Sr<sub>2</sub>Zn<sub>3</sub>InGa<sub>4</sub> [P-4m2, No. 115] by r²SCAN → formation energy per atom -0.4 eV/atom
Ag1 F8 Li2 Si1 [Cmmm] by r²SCAN → formation energy per atom -2.8 eV/atom
Ti3Mo2Si3 [Amm2] by r²SCAN → formation energy per atom -0.6 eV/atom
Sc<sub>2</sub>ZrGa<sub>2</sub> [P4/mbm, No. 127] by r²SCAN → formation energy per atom -0.5 eV/atom
C8H6O5Pb [P21/c] by r2SCAN+rVV10 → formation energy per atom -0.6 eV/atom
D022 WNi<sub>3</sub> by r²SCAN → formation energy per atom 0.0 eV/atom
RbSrCrCl<sub>6</sub> [P-31c, No. 163] by r2SCAN+U+rVV10 → formation energy per atom -2.0 eV/atom
Zr<sub>3</sub>Pt<sub>2</sub> [P4/mbm, No. 127] by r²SCAN → formation energy per atom -0.9 eV/atom
Fr2AgCmCl6 [Fm-3m] by r2SCAN+rVV10 → formation energy per atom -2.2 eV/atom
NbV<sub>2</sub>Rh [P4<sub>2</sub>/mmc, No. 131] by r²SCAN → formation energy per atom -0.3 eV/atom
PrNi4Cd [F-43m] by r²SCAN → formation energy per atom -0.2 eV/atom
PaP [Fm-3m, No. 225] by r²SCAN → formation energy per atom -1.5 eV/atom
Na<sub>2</sub>PbCl<sub>6</sub> [R-3, No. 148] by r2SCAN+rVV10 → formation energy per atom -1.5 eV/atom
C16H13NO4S [P-1] by r2SCAN+rVV10 → formation energy per atom -0.2 eV/atom
TiRh<sub>4</sub>Zn<sub>2</sub>In [P4/mmm, No. 123] by r²SCAN → formation energy per atom -0.7 eV/atom
RbLiTiI<sub>6</sub> [P312, No. 149] by r2SCAN+rVV10 → formation energy per atom -1.1 eV/atom